First-principles data

Formula, Symmetry, Case, Theory, Remark, net spin moment [Bohr magnetons per atom], experiment
Rh2MnAl, No. 123, -, MS2, -, 1.04, -
Fe2NiZnC, No. 123, -, HSE06 hybrid DFT, -, 1.19, -
Mn3HgTe4, Pm, -, DFT-LDA, not the ground state, 1.84, -
Sr2Fe2OS2Cl2, No. 139, -1% [001] uniaxial strain, DFT (PBEsol), -, 0.88, -
FeIr4, No. 166, -, r2SCAN+rVV10, -, 0.62, -
TbOF, No. 129, -, PBEsol+SOC, -, 1.98, -
L10 FeCo, -, -, HSE06 hybrid DFT, -, 2.49, FeCo (phase not stated): saturation moment per atom = 2.4 μB (293 K)
NbVCo2Sb2, No. 115, -, optB86b-vdW+SOC, -, 0.33, -
NiCoS2, P-4m2, +0.5% uniaxial strain along [100], HSE06 hybrid DFT, -, 0.25, -
TiNiIrSn, No. 119, lattice fixed to that of TiIrRhSn, DFT-LDA, -, 0.00, -
Ca2DyS3, No. 164, -, DFT (PBEsol), -, 0.75, -
Fe2BiSbO8, No. 71, "uniaxially strained by +2.4% along [100], zero transverse strain", BLYP, -, 0.00, -
Ba2VS2Se2, No. 139, lattice fixed to that of Ba2TaS2Se2, r2SCAN meta-GGA, -, 0.14, -
MnFeAl, P4/nmm, -, vdW-DF, -, 0.60, -
FeAl, Imma, at 4 GPa, HSE06 hybrid DFT, "doubtful: the cells may differ in a second way, such as a distortion that only some of them made, so their differences needn't come from the stated change", 1.15, -
Al3VO4Cl4, No. 42, -, BEEF-vdW, -, 0.17, -
PbMn2O6, No. 162, -, SOGGA, not the ground state, 0.64, -
ordered Hf0.5Ti0.5Fe2, No. 216, -, AM05+SOC, doubtful, 1.06, -
PtCo4Pd, No. 10, lattice fixed to that of MnCo4Pd, N12, -, 1.17, -
V3ZrS5Te3, P3m1, on the lattice of Hf3ZrS5Te3, DFT-LDA, -, 0.29, -
Pd4Ni, No. 139, +2% [110] uniaxial strain, r2SCAN-L, -, 0.43, -
Co3Ga, No. 139, -, r2SCAN meta-GGA, -, 1.24, -
BaCu3O4, No. 65, "(010) biaxial strain, ε = +1%", r2SCAN meta-GGA, -, 0.12, -
HfCo2Au, No. 123, -, rSCAN, -, 0.23, -